C4H21NO6 [P21/m] by r2SCAN+rVV10 → electron band mass 0.88 m₀
CuAl2(SeO3)4 [P21/c, #14] by r2SCAN+U+rVV10 → heat of formation -1.54 eV per atom
NbIr3 [P63/mmc, #194] by DFT (r2SCAN) → bare Drude plasma energy 5.27 eV, smallest eigenvalue of the unscreened plasma frequency tensor 4.81 eV, solar absorptance α_s (opaque) 42 %, luminous transmittance T_lum for a 10 nm thin film 12 %, hyperbolic bandwidth 0.00 eV, interband ε_2 averaged over 800–2500 nm 25
ordered SrSe0.25S0.75 [C2/m, #12] by r2SCAN + SOC → spin-orbit split-off energy 0.21 eV, SOC-induced valence-band spin splitting 0.00 meV, VB spin-splitting coefficient α 0.00 eV Å, energy separation of the spin-split conduction bands 0.00 meV, conduction-band spin-splitting coefficient α 0.00 eV Å